First-principles data

compound & symmetry & system & method & remark & a_iso(⁷³Ge) [MHz] & ⁷³Ge anisotropic hf coupling A_aniso (A∥ = A_iso + 2A_aniso) [MHz] \\
\hline
diamond-cubic Ge & Fd-3m & Hg on Ge's site, at the measured lattice, charge 0, spin 1, about C3v symmetry, nucleus: Ge with 4 Ge at 2.42 to 2.45 Å, 4.1 Å from the atom with the most spin, mean of 3 alike & PBEsol on HSE06 geometries & the ground state is unsure; probably depends on the cell's size; sensitive to the k-mesh; the isotropic part lacks core polarization & 0.47 & -0.22 \\
hexagonal germanium dioxide & - & substitutional Ti impurity at the Ge site, charge +1, spin 1/2, about C1 symmetry, nucleus: Ge with 4 O at 1.73 to 1.76 Å, 4.36 Å from the atom with the most spin & r²SCAN on HSE06 geometries & a lower, rearranged state exists; the isotropic part lacks core polarization & 1.52 & -0.02 \\